Computed values

orthorhombic Zn2Cd2S3Se (space group Amm2) | r2SCANh (remark: doubtful: it includes the strain energy of another functional's geometry) | energy relative to the composition-weighted average of Zn4S3Se and Cd4S3Se in their Amm2 forms 16.75 meV/atom